DFT results

| formula | case | theory | remark | reaction energy per additional molecule as coverage goes from 2.39 to 2.98 nm⁻² (negative if favourable) [eV] | reaction energy per additional molecule as coverage goes from 2.98 to 3.98 nm⁻² (negative if favourable) [eV] |
|---|---|---|---|---|---|
| uncoated wurtzite-phase ZnO (10$\bar{1}$0) | ordered monolayer of the thiol C6HF5S (R-SH → RS* + H*, R = pentafluorophenyl, H* on a surface anion) | r2SCAN+rVV10 on rev-vdW-DF2 geometries | not checked against measurements; a small difference, which magnifies errors | -2.6 | -2.1 |